Simulation summary

aqueous Si(SiH3)3-H + HF2⁻ reaction (Si-H cleavage, Si cluster model), no explicit water beyond the model, etchant concentration 1 mol·L⁻¹, associative mechanism; r²SCAN-D4/SMD//B3LYP-D4 (remark: this method missed its lab check; the change with temperature is unreliable; with so few waters the barrier may be far off); log10 of the Eyring rate constant per bond (s⁻¹) at 80 °C and 1 M etchant 0.6
decomposition of *Mo(C6H6)(CO)3 to *Mo(C6H6)(CO)2 and *CO on NH-modified Mo(110) (NH coverage 9.1 nm⁻²), slab area 1.75 × 10⁻¹⁴ cm² per cell; r²SCAN+rVV10//rev-vdW-DF2 (remark: the same calculation in rev-vdW-DF2 missed its lab check on clean surfaces' barriers; the layer rearranges into a lower form than its reference; the barrier may be too high, as the path starts above the reactants' lowest state; counts from the reactant's rearranged layer; the top may be too high, as its layer is in a higher form than the reactant's); barrier height from the adsorbed reactant to the transition state 1.31 eV